Simulation summary

Crystal & Space group & System & Method & Remark & Result \\
\hline
TiNbTaAl5 & P4/mmm, no. 123 & - & revTPSS & doubtful & density of states within about 0.2 eV of the Fermi level 0.347 states/eV per atom \\
B2 RuGa & Pm-3m, no. 221 & - & PBE & - & density of states within about 0.2 eV of the Fermi level 0.944 states/eV per atom; mean Fermi velocity 4.593 10⁵ m/s; shear modulus (Hill average) 91.80 GPa; Young's modulus (Hill average) 239.2 GPa; elastic constant C11 296.4 GPa; elastic constant C12 154.6 GPa \\
NbTiN2 & P4/nmm & on the lattice of HfTiN2 & PW91 & - & density of states within about 0.2 eV of the Fermi level 0.482 states/eV per atom \\
TiWRuAg & P4mm, no. 99 & - & r2SCAN & - & density of states within about 0.2 eV of the Fermi level 0.507 states/eV per atom; mean Fermi velocity 3.646 10⁵ m/s; Drude plasma energy (mean over directions) 3.587 eV; Drude plasma energy (in the basal plane) 4.129 eV; Drude plasma energy (along c) 2.123 eV; resistivity times mean free path, ρλ (mean over directions) 15.93 10⁻¹⁶ Ω m² \\
ZrGa2Al & Fm-3m, no. 225 & - & AM05 & - & density of states within about 0.2 eV of the Fermi level 0.901 states/eV per atom; mean Fermi velocity 4.590 10⁵ m/s \\
hexagonal close-packed Mg & - & - & r2SCAN & - & density of states within about 0.2 eV of the Fermi level 0.386 states/eV per atom \\
fluorite-type CoSi2 & Fm-3m & - & PBE & - & density of states within about 0.2 eV of the Fermi level 0.354 states/eV per atom; mean Fermi velocity 7.314 10⁵ m/s \\
Ni3N & P6322, no. 182 & - & LDA & - & density of states within about 0.2 eV of the Fermi level 0.563 states/eV per atom \\
TiTaMo2 & Fm-3m & - & WC & - & density of states within about 0.2 eV of the Fermi level 1.200 states/eV per atom; mean Fermi velocity 4.894 10⁵ m/s \\
HfMoCO & P3m1, no. 156 & - & PBEsol & - & density of states within about 0.2 eV of the Fermi level 0.377 states/eV per atom; mean Fermi velocity 2.402 10⁵ m/s; shear modulus (Hill average) 127.3 GPa; Young's modulus (Hill average) 329.2 GPa; elastic constant C11 445.7 GPa; elastic constant C12 182.9 GPa \\
beta-LiAl & - & +3% [111] uniaxial strain & r2SCAN & - & density of states within about 0.2 eV of the Fermi level 0.137 states/eV per atom; Drude plasma energy (mean over directions) 2.742 eV; Drude plasma energy (along c) 3.239 eV; resistivity times mean free path, ρλ (mean over directions) 42.89 10⁻¹⁶ Ω m²; resistivity times mean free path, ρλ (in the basal plane) 55.75 10⁻¹⁶ Ω m²; resistivity times mean free path, ρλ (along c) 29.35 10⁻¹⁶ Ω m² \\
TiCuAl & P3m1, no. 156 & lattice parameters set to NiCuAl values & LDA+SOC & - & density of states within about 0.2 eV of the Fermi level 0.530 states/eV per atom; mean Fermi velocity 2.440 10⁵ m/s \\